Calculated properties

With CAM-B3LYP, we obtain for Mg₂CdHg₂Te₅ [C222, #21] a calculated band gap of 3.92 eV.
With PBEsol, we obtain for MgHg₂Zn₃Te₆ [P3m1, #156] (under biaxial strain of -2.4% in the (101̄0) plane) a hole mass (harmonic mean over directions) of 0.126 m_e, an energy relative to the unstrained cell of 8.514 meV/atom and a mean in-plane stress, positive in tension of -1.798 GPa.
Calculations on C16H11ClO [P1] (+1% biaxial strain in the (001) plane) with rVV10 yield a hole mass (harmonic mean over directions) of 2.696 m_e, an energy relative to the unstrained cell of 0.136 meV/atom and a mean in-plane stress, positive in tension of 0.189 GPa.
Calculations on Sr2AgO2Br [R-3m] with PBEsol yield a median energy of the optical transitions of 7.096 eV.
With PET-OMat-S (machine-learned potential), we obtain for Ba₂IrPdIn₄ [Amm2, #38] a volume of 27.5 Å³ per atom.
Calculations on ScHfAu₄Si₂ [Amm2, #38] with r2SCAN yield a bulk modulus of 149 GPa.
Calculations on ZnAsP [I2₁2₁2₁, #24] (constrained to the CdAsP lattice) with r2SCAN yield a mean distance to the nearest neighbour of 2.420 Å and a mean distance from the Zn site to its 4 nearest neighbours of 2.677 Å.
With SevenNet-l3i5 (machine-learned potential), we obtain for Rb2NaCrI6 [P-3m1] a formation energy of -1.13 eV per atom.
Calculations on SiS [Cmc21] (+2.25% uniaxial strain along [100]) with HSE06+D3(BJ) (remark: doubtful: the cells may differ in a second way, such as a distortion that only some of them made, so their differences needn't come from the stated change) yield a calculated band gap of 0.63 eV.
With PBEsol, we obtain for Cu4P3S4 [P-1] a formation energy of -0.23 eV per atom.
Calculations on In6Al2O [Fm-3m] (on the lattice of Sc6Al2O) with PBEsol yield a bulk modulus of 112 GPa.
With PBEsol+DMFT, we obtain for MgTiCu₄ [F4̄3m, #216] a largest lasting moment of a d shell in the paramagnet of 0.442 μB, a largest instantaneous moment of a d shell of 1.801 μB and a mass enhancement of the quasiparticles of 1.262.
With PBEsol, we obtain for Co₂Cu₇ [P3̄1m, #162] a net magnetic moment of 0.31 μB per atom.
With PET-OMat-S+D3(BJ) (machine-learned potential), we obtain for Cu₄InGaAl₂S₈ [Amm2, #38] a formation energy of -0.73 eV per atom.
With PBEsol, we obtain for Mn₂CoIn [F4̄3m, #216] (under biaxial strain of +1.2% in the (001) plane) (remark: doubtful) a density of states within about 0.2 eV of the Fermi level of 0.612 states/eV per atom, a mean Fermi velocity of 1.752 10⁵ m/s, a spin polarisation near the Fermi level of 8.53 %, a largest spin moment on one atom of 3.114 μB, a magnetocrystalline anisotropy (positive for an easy axis) of -0.011 meV/atom and a magnetocrystalline anisotropy per volume (positive for an easy axis) of -0.135 MJ/m³.
With PBEsol, we obtain for Sc4Mn4PbSi3 [I4mm] (spins ferromagnetic) a calculated band gap of 0.00 eV.
With MACE-MPA-0 (machine-learned potential), we obtain for Pb₄SnSe₂Te₃ [R3m, #160] (under 4 GPa) a volume of 30.1 Å³ per atom.
With PBEsol, we obtain for CeAuOS [Cmme] (+3.6% shear strain between [010] and [001]) a mean distance to the nearest neighbour of 2.370 Å, a shortest distance from Au to its first shell of neighbours of 2.418 Å and a longest distance from Au to its first shell of neighbours of 2.418 Å.
Calculations on Mn₂Fe₃Al₄ [P3̄m1, #164] (under 12 GPa) with rVV10 yield a net magnetic moment of 0.66 μB per atom.
With LDA, we obtain for LiH₃N₃C₃Se₃Cl [R3m, #160] a volume of 16.5 Å³ per atom.
With r2SCAN, we obtain for Y₆Al₂O [Fm3̄m, #225] a Poisson's ratio (Hill average) of 0.247, a longitudinal speed of sound in a polycrystal of 5.092 km/s, a transverse speed of sound in a polycrystal of 2.952 km/s and an elastic Debye temperature of 336.7 K.
Calculations on ZrMnPd₆ [P4/mmm, #123] (constrained to the TaMnPd₆ lattice) with MACE-MPA-0 (machine-learned potential) yield a shear modulus (Hill average) of 77.81 GPa, a Young's modulus (Hill average) of 204.3 GPa, an elastic constant C11 of 300.9 GPa, an elastic constant C12 of 92.38 GPa, an elastic constant C13 of 148.5 GPa and an elastic constant C33 of 254.3 GPa.
With MACE-MPA-0 (machine-learned potential), we obtain for MgInF₅ [C2/c, #15] a shear modulus (Hill average) of 40.45 GPa, a Young's modulus (Hill average) of 104.5 GPa, a Poisson's ratio (Hill average) of 0.291, a longitudinal speed of sound in a polycrystal of 5.821 km/s, a transverse speed of sound in a polycrystal of 3.159 km/s and an elastic Debye temperature of 438.6 K.
With PBEsol, we obtain for Ga₃PAs₂ [I4̄m2, #119] a lowest optical phonon at the zone centre (negative if imaginary) of 69.40 cm⁻¹.
Calculations on Bi₄As₂S₃ [P3̄m1, #164] with mTASK yield a hole mass (harmonic mean over directions) of 0.351 m_e.
With PBEsol, we obtain for HfFeCoIn [F-43m] a bulk modulus of 184 GPa.
Calculations on ZrIr₂Co [P4/mmm, #123] (under biaxial strain of -2.4% in the (100) plane) with HSE06 yield a density of states within about 0.2 eV of the Fermi level of 0.465 states/eV per atom, a mean Fermi velocity of 5.944 10⁵ m/s, an energy relative to the unstrained cell of 25.24 meV/atom and a mean in-plane stress, positive in tension of -12.14 GPa.
With r2SCAN, we obtain for Rb2Sn2AsBi [P3m1] (on the lattice of Rb2Sn2SbBi) a mean distance to the nearest neighbour of 3.180 Å and a mean distance from the As site to its 3 nearest neighbours of 2.870 Å.
Calculations on C₂₄H₁₂Cl₄N₄O₂S₈ [P1̄, #2] (under 2 GPa) with vdW-DF yield a calculated band gap of 0.00 eV.
With r2SCAN+rVV10, we obtain for an atomically thin sheet of WReSeS₃ a calculated band gap of 0.00 eV.
Calculations on Ta4Pd [Fmmm] with r2SCAN yield a density of 15.85 g/cm³, a mean distance to the nearest neighbour of 2.783 Å, a lattice constant a of 3.434 Å, a lattice constant b of 4.539 Å, a lattice constant c of 22.32 Å and a mean distance from the Pd site to its 12 nearest neighbours of 2.905 Å.
With SevenNet-0 (machine-learned potential), we obtain for Al3SbAs2 [P-3m1] (P-3m1 order with 33% unlike pairs) a volume of 20.3 Å³ per atom.